| formula | space group | case | method | remark | result |
|---|---|---|---|---|---|
| bare AlN(10-10) | - | Mo atom (in ClMoO2; bonded to 2 O and Cl, and to 2 N of the surface) of reacted MoO2Cl2 (split into ClMoO2 (on Al and N) and Cl (on Al)), coverage 1.08 per nm² | r2SCAN on r2SCAN+rVV10 geometries | other products may be lower; less sure, as electrons probably drifted into a level that the hole pulls down | Bader charge of Mo (with the core hole, counting its charge) 2.09 e; adsorbate's gain of Bader electrons with the core hole (which overstates the charge transfer) 0.81 |
| Cu adatom on freestanding perfect graphene, biaxially stretched by 2% | - | - | rev-vdW-DF2 on r2SCAN+rVV10 geometries | not checked against measurements | barrier to pass through the sheet from where it lands 8.18 eV |
| isolated Ir adatom on O-covered Mo(110) (0.5 ML O in threefold hollows, 2×1 structure) | - | - | transition-state theory on r2SCAN+rVV10 | this method missed its lab check on barriers; the adatom is metastable, as it's lower once it enters or rearranges the surface | rate per path of hopping in the easiest direction (25 °C) 1.3e-06 s⁻¹; rate per path of hopping in the easiest direction (100 °C) 0.0061 s⁻¹; rate per path of hopping in the easiest direction (250 °C) 91 s⁻¹; rate per path of hopping in the easiest direction (400 °C) 19000 s⁻¹ |
| gaseous CHCl | - | name: chloromethylene | B2GP-PLYP-D3(BJ)//ωB97X-D3(BJ) | a ground state's spin is unsure | vertical ionization energy 9.63 eV; adiabatic ionization energy 9.00 eV; adiabatic electron affinity 1.24 eV |
| gas-phase dissociative ionization e⁻ + NiCl2(py) → NiCl(py)⁺ + Cl + 2 e⁻ | - | py: pyridine | PBE0-D3(BJ)//ωB97X-D3(BJ) | not checked against measurements | thermochemical threshold energy at 0 K 10.63 eV |
| Al3Ta | I4/mmm | site-exchange disorder, D022 structure, long-range order parameter 0.00, where 1 is ordered and 0 random | r2SCAN on PBEsol geometries | a cell changed shape, which a film might not allow | density of states at the Fermi level 0.44 states/(eV atom); energy above the perfect crystal 0.241 eV/atom |
| Si-terminated C54 TiSi2(111) with a flat, clean surface | - | cut with its top layer 0.33 Å above the next (Ti) layer, primitive surface cell, with a the shortest axis and c the longest | r2SCAN meta-GGA | - | relaxation of the top interlayer spacing (negative if it contracts) -25.9 % |
| wet-etch step in which aqueous HF2⁻ breaks the Si-H bond of SiGe (modeled as the cluster SiH(GeH3)F-H) | - | 3 further explicit waters, etchant at 1 mol/L, associative path | ωB97M-V/SMD//B3LYP-D4 | this method missed its lab check | Gibbs energy barrier at 25 °C (largest rise from the reactants or any minimum reached first) 57.5 kJ/mol; log10 of the Eyring rate per bond in s⁻¹ (25 °C, 1 mol/L of etchant) 2.7; log10 of the second-order Eyring rate constant per bond in L mol⁻¹ s⁻¹ (25 °C, dilute limit) 2.7 |
| reaction Si3H8* + Cl* → SiH3SiH2SiH2* + HCl* on Si-terminated ZrSi2(021) (axes c < a < b) | - | - | rev-vdW-DF2 | not checked against measurements; a pose with a barely broken bond is lower | reaction energy (each species adsorbed separately) 0.58 eV |
| loss of one O atom from adsorbed CH3C(O)CHC(CH2)O to the surface, forming CH3CCHC(CH2)O* and O*, on Si-terminated NiSi2(111) | - | - | harmonic transition-state theory on optB88-vdW//rev-vdW-DF2 | the same calculation in rev-vdW-DF2 missed its lab check on barriers | log10 of the forward rate constant in s⁻¹ (200 °C) 2.3; log10 of the forward rate constant in s⁻¹ (300 °C) 3.9; log10 of the forward rate constant in s⁻¹ (400 °C) 5.1; log10 of the backward rate constant in s⁻¹ (300 °C, per site at unit coverages) 3.8 |
| alpha-quartz SiO2 | P3221 | (H_i + P_Si) complex, charge 0, atom: P with 1 H at 1.40 Å and 4 O at 1.59 to 1.67 Å, part of the defect | PBEsol ΔSCF on r2SCAN geometries | such values missed their lab check, which had only other elements | core-level P 2p binding-energy shift (relative to P on Si's site at charge +1) -2.56 eV |
| gaseous MoH | - | name: molybdenum monohydride | CCSD(T)//ωB97X-D3(BJ) | not checked against measurements; a ground state's spin is unsure; spin-contaminated | adiabatic electron affinity 0.57 eV; anion vertical detachment energy 0.57 eV |
| monoclinic HfO2 | P21/c | As_Hf, net spin 0 μB at charge +1 and 1 μB at charge 0 | HISS | one charge is never the lowest (negative U) | mass-weighted displacement ΔQ between the charge states (+1/0) 5.26 amu^½ Å; largest displacement of an atom between the charge states (+1/0) 0.56 Å |
| hydrogen interstitial in melt-quenched amorphous InGaZnO4 (3 K/ps) | - | mean over sites | r2SCAN + transition-state theory | a learned potential made the glass; not checked against measurements; in r2SCAN it would probably ionise first at some sites | log10 of the lowest-barrier hop's rate per second (charge -1, H moves among the metals, at 100 °C) 3.8; log10 of the lowest-barrier hop's rate per second (charge -1, H moves among the metals, at 250 °C) 6.5; log10 of the lowest-barrier hop's rate per second (charge -1, H moves among the metals, at 400 °C) 7.9 |
| reaction [NiCl2]2(g) + 8/7 SiH3CH3(g) → Ni2Si(s) + 1/7 SiCl4(g) + 8/7 CH3(g) + 24/7 HCl(g) | - | - | optB88-vdW//rev-vdW-DF2 | this method missed its lab check, putting depositions too far uphill | electronic reaction energy -1.07 eV; reaction free energy with each gas at 1 bar (200 °C) -2.47 eV; reaction free energy with each gas at 1 bar (300 °C) -2.73 eV; reaction free energy with each gas at 1 bar (400 °C) -2.99 eV |
| Cl substituting for one Al atom in the outermost atomic layer of Al-terminated RuAl(100) | - | - | rev-vdW-DF2 | this method missed its lab check on pure metals; metastable, as the impurity lies over 1 eV lower away from the site | substitution energy (Cl taken from gaseous HCl minus ½ H2, Al returned to solid Al) 2.15 eV; segregation energy (from the like site 5.8 Å deep, negative if this site is favored) -2.59 eV |
| beta-MoCl3 | - | - | rev-vdW-DF2 | open d shells are described poorly without a U; only collinear orders in a small cell were searched | net magnetic moment per formula unit 0.00 μB; largest atomic moment 1.21 μB |
| the gas-phase reaction ZnH(NEtMe) → ZnH + NEtMe | - | - | a collision-limit estimate on PBE0-D3(BJ) | not checked against measurements | log10 of an upper bound on the high-pressure rate constant in s⁻¹ (200 °C) -12.5; log10 of an upper bound on the high-pressure rate constant in s⁻¹ (300 °C) -7.2; log10 of an upper bound on the high-pressure rate constant in s⁻¹ (400 °C) -3.5 |
| SiH3I* dissociation to SiH3* + I* over Si-terminated TiSi(210) (lattice constants b < c < a) | - | - | rev-vdW-DF2 | not checked against measurements | reaction energy (each species adsorbed separately) -0.11 eV |
| WSi2 | I4/mmm | randomly distributed W vacancies, 3.2 per 100 lattice sites, or 10% of the W sites | DFT (PBEsol) | - | shortest distance from W to the nearest W 3.15 Å; shortest distance from W to the nearest Si 2.56 Å; shortest distance from Si to the nearest Si 2.43 Å |
| nitrogen-deficient layered hexagonal Al0.67Sc0.33N (no buckling allowed) with Zn at a cation fraction of 18.8% compensated by vacancies at 6.25% of the nitrogen positions | - | stress-free, one quasi-random Al23Sc16Zn9N45 cell | r2SCAN+rVV10 | - | mean Bader charge of Al 2.50 e; mean Bader charge of Sc 1.88 e; mean Bader charge of Zn 1.05 e; mean Bader charge of N -2.15 e |
| isolated neutral Ar–Kr diatomic system | - | lowest electronic state found, classical scattering by the repulsive part of the potential, by centre-of-mass energy | scalar-relativistic LDA | the same calculation in r2SCAN missed its lab check on noble gases' repulsion below 80 eV | momentum-transfer cross section (at 100 eV) 4.35 Å²; momentum-transfer cross section (at 300 eV) 2.47 Å²; momentum-transfer cross section (at 1000 eV) 1.17 Å²; momentum-transfer cross section (at 3000 eV) 0.559 Å² |
| clean Ge(001)-2×1 | - | reaction Se (adatom) + Ge (top layer) → Se (top layer) + Ge (adatom) (incorporation of an adatom), 2.56 nm² cell | r2SCAN+rVV10 | - | mean length of the Se atom's bonds to the host (as an adatom) 2.41 Å; mean length of the Se atom's bonds to the host (in the top layer) 2.56 Å |
| gaseous chlorotrimethylsilane (SiMe3Cl) | - | Si atom (bonded to 3 C and Cl), isolated molecule | r2SCAN on r2SCAN+rVV10 geometries | - | Bader charge of Si (ground state) 2.82 e; Bader charge of Si (with the core hole, counting its charge) 1.92 e |